{"compound": "HfSeHBr", "space_group": "R3m", "method": "evGW0@r2SCAN", "calculated Eg [eV]": 3.3}
{"compound": "NbV2Si", "space_group": "Ama2", "method": "HISS+SOC", "calculated Eg [eV]": 0.0}
{"compound": "Ti5Cd2", "space_group": "C2/m", "method": "DFT-r2SCAN", "calculated Eg [eV]": 0.0}
{"compound": "vanadium ruthenium zirconium nitride VRu5ZrN7", "space_group": "R3m, No. 160", "method": "PBEsol+DMFT", "calculated Eg [eV]": 0.0}
{"compound": "Cd3BeSeTe3", "space_group": "P3m1, No. 156", "method": "DFT-HSE06", "calculated Eg [eV]": 1.4}
{"compound": "In2Al4As5Sb", "space_group": "P3m1, No. 156", "system": "fixed In2Al4P5Sb cell", "method": "SCAN+rVV10", "calculated Eg [eV]": 0.8}
{"compound": "ScAlCl6", "system": "sheet", "method": "DFT-HSE06", "calculated Eg [eV]": 5.4}
{"compound": "lead magnesium sulfide Pb3Mg2S5", "space_group": "I4/mmm, No. 139", "system": "fixed Pb3Cd2S5 cell", "method": "DFT-HSE06", "calculated Eg [eV]": 1.3}
{"compound": "Ti4FeCu3 intermetallic", "space_group": "P4/mmm, No. 123", "method": "DFT (LDA)", "calculated Eg [eV]": 0.0}
{"compound": "Y3AgPd2Si2Ge", "space_group": "Amm2", "method": "OFR2", "calculated Eg [eV]": 0.0}
{"compound": "Sr2UCdO6", "space_group": "Fm-3m", "method": "LDA+U", "calculated Eg [eV]": 2.9}
{"compound": "V6TeSe", "space_group": "P3, No. 143", "system": "at a pressure of 12 GPa", "method": "SCAN", "calculated Eg [eV]": 0.0}
{"compound": "Cu2C2N2SeS", "space_group": "Pm, No. 6", "method": "PBEsol+D3(BJ)", "calculated Eg [eV]": 2.0}
{"compound": "osmium tetrachloride", "space_group": "Cmmm, No. 65", "system": "biaxially strained by +1% in the (001) plane", "method": "rev-vdW-DF2", "calculated Eg [eV]": 0.3}
{"compound": "magnesium indium tin nitride MgIn2SnN4", "space_group": "Pmm2, No. 25", "method": "vdW-DF3-opt1", "calculated Eg [eV]": 0.0}
{"compound": "Ta4CrW3N4", "space_group": "I4mm", "system": "+3% biaxial strain in the (001) plane, other dimensions held", "method": "HISS", "calculated Eg [eV]": 0.0}
{"compound": "In5N3As2", "space_group": "C2", "method": "r2SCAN+D3(BJ)-ATM+SOC", "calculated Eg [eV]": 0.0}
{"compound": "Zn5Ir6Al", "space_group": "Immm", "system": "+1% uniaxial strain along [100]", "method": "DFT-HSE06", "calculated Eg [eV]": 0.0}
{"compound": "C4H12Br4FeP", "space_group": "F-43m, No. 216", "system": "biaxially strained by +1% in the (001) plane", "method": "HSE06+D3", "remark": "doubtful: the step to a band edge, which was taken from another method's bands, may not hold here", "calculated Eg [eV]": 3.2}
{"compound": "Ni5CuSb2", "space_group": "R-3m", "system": "R-3m order with 100% unlike pairs", "method": "DFT-HSE06", "calculated Eg [eV]": 0.0}
{"compound": "NbMo3S3Se5", "space_group": "P3m1, No. 156", "system": "at a pressure of 1 GPa", "method": "HSE06+D3(BJ)", "calculated Eg [eV]": 0.0}
{"compound": "C12H16ZnN2S8", "space_group": "C2/m, No. 12", "method": "CAM-B3LYP+SOC", "calculated Eg [eV]": 5.0}
{"compound": "thallium manganese fluoride", "space_group": "Pm-3m, No. 221", "system": "+2% [001] uniaxial strain", "method": "WC", "calculated Eg [eV]": 1.6}
{"compound": "plutonium indium germanide Pu2InGe", "space_group": "P4/mmm, No. 123", "method": "DFT-HSE06", "remark": "not the ground state; doubtful: it relaxed to a cell whose proportions differ from the given one's by over 8%", "calculated Eg [eV]": 0.0}